First-principles data

crystal	space group	system	theory	remark	result
tungsten molybdenum oxide (WMo₂O₆)	P-31m	carriers: both	HSE06 with spin-orbit coupling where it matters, at 300 K	without spin-orbit coupling	m*_DOS,e (HSE06) 4.47 m₀; m*_DOS,h (HSE06) 2.47 m₀
vanadium iridium germanide (VIrGe)	F-43m	-	HSE06 with spin-orbit coupling where it matters, at 300 K	-	m*_DOS,e (HSE06) 1.58 m₀
ZnInPS	R3m	-	HSE06 with spin-orbit coupling where it matters, at 300 K	-	m*_DOS,e (HSE06) 0.16 m₀
HgGa₂Si₆Se₂	R-3m	-	HSE06 with spin-orbit coupling where it matters, at 300 K	-	m*_DOS,e (HSE06) 1.84 m₀
As₂Se₃	C2	carriers: electrons	HSE06 with spin-orbit coupling where it matters, at 300 K	-	m*_DOS,e (HSE06) 0.77 m₀
Ba₂SiP₄	I-42d	-	HSE06 with spin-orbit coupling where it matters, at 300 K	-	m*_DOS,e (HSE06) 1.47 m₀
bismuth titanium oxide (Bi₂TiO₅)	Cmc2₁	carriers: electrons	HSE06 with spin-orbit coupling where it matters, at 300 K	-	m*_DOS,e (HSE06) 0.53 m₀
HgGa₂Si₄Se₂	P6₃/mmc	carriers: electrons	HSE06 with spin-orbit coupling where it matters, at 300 K	-	m*_DOS,e (HSE06) 1.43 m₀
ordered In₀.₅Ga₀.₅F₃	R-3	-	HSE06 with spin-orbit coupling where it matters, at 300 K	-	m*_DOS,e (HSE06) 0.51 m₀
lead lanthanum tin sulfide (Pb₃La₂Sn₃S₁₂)	Pmc2₁	-	HSE06	-	m*_DOS,e (HSE06) 0.28 m₀; N_v*K* (electrons, HSE06) 1; effective mass m* of electrons along the axis of smallest mass from the HSE06 hybrid functional 0.22 m₀; effective mass m* of electrons along the axis of largest mass from the HSE06 hybrid functional 0.37 m₀; minimum same-k energy spacing from the lowest conduction band to the next near the conduction band minimum in HSE06 0.33 eV; assured HSE06 conduction-band complexity factor 1
ZnSi2Se	R3m	-	HSE06 with spin-orbit coupling where it matters, at 300 K	-	m*_DOS,e (HSE06) 0.63 m₀
ZnGa₂GeN₄	I-4	-	HSE06 with spin-orbit coupling where it matters, at 300 K	-	m*_DOS,e (HSE06) 0.20 m₀
InAsSe₃	R3m	-	HSE06 with spin-orbit coupling where it matters, at 300 K	-	m*_DOS,e (HSE06) 0.24 m₀